According to r2SCAN, CoAlGe(101) (Pnma) has a WF of 4.23 eV.
According to r2SCAN, the (101) surface of V2RuB2 (Cmmm) has a WF of 4.89 eV.
According to r2SCAN, Mn2Fe(001) (I4/mmm) has a WF of 3.78 eV.
At the r2SCAN level, perovskite CaFeO3(100) (Pnma) shows a WF of 5.80 eV.
At the r2SCAN level, Co3Ga2Ge(100) (Cmmm) shows a WF of 4.68 eV.
According to r2SCAN, ordered FeGa0.2Al0.8(105) (P4/mmm) has a WF of 4.72 eV.
According to r2SCAN, the (20-1) surface of Sr4Nb5O15 (C2/m) has a WF of 3.16 eV.
According to r2SCAN, Hf2Ta2Al3(11-20) (P6/mmm) has a WF of 4.41 eV.
According to r2SCAN+rVV10, GeTe2(110) (Ibam) has a WF of 5.15 eV.
At the r2SCAN level, LiFe3Ni12(112) (P4/mmm) shows a WF of 4.47 eV.
At the r2SCAN level, Fe7Al12(101) (P-1) shows a WF of 4.18 eV.
At the r2SCAN level, HfMnGe(013) (Pnma) shows a WF of 4.07 eV.